Calculations on Ga3BP4 [Pmm2] with DFT-r2SCAN yield a calculated bandgap of 1.15 eV.
With HSE12, we obtain for a (010) slab of Ag₂CaBa₂S₄ [C2/m] (4.0 Å thick layer) a calculated bandgap of 2.98 eV.
With DFT-HSE06, we obtain for a slab cut parallel to the (110) plane of ScLa₂ (thickness: approx. 10 Å) a calculated bandgap of 0.00 eV.
With DFT-PBEsol, we obtain for Pb₄Si₄Ge₃C₅ [Imm2] a calculated bandgap of 0.00 eV.
With DFT-HSE06, we obtain for a slab cut parallel to the (0001) plane of Co₃Fe₂ (around 8 Å thick, {111} surface in the parent cubic setting, substitutional Mn on the outermost Co sites) a calculated bandgap of 0.00 eV.
With r²SCAN+D3(BJ), we obtain for a (10-11) slab of InScO [R-3m] (11.8 Å thick layer) a calculated bandgap of 0.00 eV.
With DFT-HSE06, we obtain for LT-zirconium(IV) molybdate a calculated bandgap of 4.57 eV.
With DFT-HSE06, we obtain for a (100) slab of AgNa₂AsS₄ [I-4] (7.0 Å thick layer) a calculated bandgap of 3.02 eV.
With DFT-HSE06, we obtain for Pu₄O₄I₃Cl [I4mm] (remark: doubtful) a calculated bandgap of 1.59 eV.
With HSEsol, we obtain for a (101) slab of RuCr₂V₃ [P4/mmm] (5.5 Å thick layer) a calculated bandgap of 0.00 eV.
Calculations on a (101) slab of WNb₄Si₃ [I4/mcm] (9.0 Å thick layer) with DFT-r2SCAN yield a calculated bandgap of 0.00 eV.
Calculations on HfIrIn [P-62m] with r²SCAN+SOC yield a calculated bandgap of 0.00 eV.